When CaTaAsO6 (Pna21) is calculated with r²SCAN, the formation enthalpy is -2.55 eV atom⁻¹.
When Mg16Cd7SnSe8S16 (Pm) is calculated with HSEsol, the formation enthalpy is -1.24 eV atom⁻¹.
We ran HSE06 on Na6(BO4)(BO3) (Pc) and found that its formation enthalpy is -1.83 eV atom⁻¹.
We ran r²SCAN on MgGa2Te4 (R3) and found that its formation enthalpy is -0.59 eV atom⁻¹.